crystal, space group, theory, remark, mixing energy relative to Fr2CuAgO4 and Fr2CuAgS4 in the Amm2 structure [meV/atom]
monoclinic AgCuFr2S3O, Cm, PBEsol, doubtful: the cell and its end members may not have kept one structure, 22.24